Simulation summary

P63/mmc Ti2GaN(0001) on P21/c Pd7Se2(100) was studied in r²SCAN+rVV10, where its work of separation (WoS) equals 4.36 J m⁻², its smallest cross-interface atomic separation equals 2.52 Å and its ΔΦ (Ti₂GaN relative to Pd₇Se₂) equals -0.26 eV.
Within r²SCAN with HSE06 band edges, NbGe₂ on AlGaSb₂(001) (remark: this method failed a lab check: a barrier's change between two contacts on one III–V crystal; this method failed a lab check: a barrier's change between two nitrides or other such compounds on Si or Ge) is found to have an n-type Schottky barrier height of 0.47 eV and a p-type Schottky barrier height of 0.37 eV.
AlAs0.5625Sb0.4375/In0.25Ga0.75As0.8125Sb0.1875 on InP(001) was studied in HSE06 + spin-orbit coupling, where its conduction band lineup (In₀.₂₅Ga₀.₇₅As₀.₈₁₂₅Sb₀.₁₈₇₅ measured from AlAs₀.₅₆₂₅Sb₀.₄₃₇₅) equals -0.693 eV, its valence band lineup (AlAs₀.₅₆₂₅Sb₀.₄₃₇₅ measured from In₀.₂₅Ga₀.₇₅As₀.₈₁₂₅Sb₀.₁₈₇₅) equals -0.301 eV, its computed bandgap of AlAs₀.₅₆₂₅Sb₀.₄₃₇₅ equals 1.553 eV and its computed bandgap of In₀.₂₅Ga₀.₇₅As₀.₈₁₂₅Sb₀.₁₈₇₅ equals 0.558 eV.
Within HSE06 + spin-orbit coupling, an InSb/Al0.375In0.625Sb heterostructure grown on Al0.375In0.625Sb(001) is found to have a conduction band lineup (Al0.375In0.625Sb measured from InSb) of 0.412 eV, a valence band lineup (InSb measured from Al0.375In0.625Sb) of 0.236 eV, a computed bandgap of InSb of 0.111 eV and a computed bandgap of Al0.375In0.625Sb of 0.759 eV.